First-principles data

With MS-PBEl, we obtain for a 2D slab of monoclinic S₂SnZn (space group Cm, monoclinic) (3 monolayers) (remark: doubtful) an electron affinity of 4.03 eV.

With r2SCAN, we obtain for a neutral Fe vacancy in TiFe2Al (space group P4/mmm) (32-atom cell) (remark: doubtful) a mean outward shift of the defect site's first shell of neighbours of -0.035 Å and a largest shift of a host atom of 0.075 Å.

With PBEsol, we obtain for the point defect Er(Lu) in fergusonite LuNbO₄ (1/4 substitution) a lattice constant a of 6.953 Å, a lattice constant b of 10.79 Å, a lattice constant c of 5.030 Å, a mean distance from the doped site to its 8 nearest neighbours of 2.324 Å and a change in volume per atom of 0.476 %.

With rigid-ion Morse (force field), we obtain for a (0001) slab of 1T-Li₂NiO₂ (14.8 Å thin film) a surface energy of 0.70 J/m2.

Calculations on orthorhombic Pd₇PtW (space group Imm2, orthorhombic) with r2SCAN yield a formation energy of -0.13 eV/atom.

With HSEsol, we obtain for the (100) surface of PtNi8 (space group I4/mmm) (3.7 Å film) (remark: doubtful: the cells may be in different spin or electronic states, so their differences needn't come from the stated change) a work function of 4.21 eV.

Calculations on the neutral point defect Cuᵢ in orthorhombic Br₃CuRb₂ (space group Pnma, orthorhombic) (calculated in a cell of 48 atoms) with r2SCAN yield a largest shift of a host atom of 0.238 Å.

Calculations on As substituting for Si (site 3 of 3) in 5H-CaAlSi (space group P-6m2) (1 in 20) with PBEsol yield a density of states within about 0.4 eV of the Fermi level of 0.324 states/eV per atom.